Calculations on BaMgSi (barium magnesium silicide) (space group Pnma) with r²SCAN yield a principal EFG component Vzz at the Ba site of 9.72 ×10²¹ V/m², a ηQ(Ba) of 0.30, an unsigned quadrupole coupling constant (QCC) of Ba of 55.5 MHz, a highest-frequency Ba NQR line of 28.1 MHz, a principal EFG component Vzz at the Mg site of 0.73 ×10²¹ V/m² and a ηQ(Mg) of 0.43.

Calculations on MnF3 (space group P-1) with r2SCAN+U yield an average Bader volume per Mn atom of 7.5 Å^3 and an average Bader volume per F atom of 14.5 Å^3.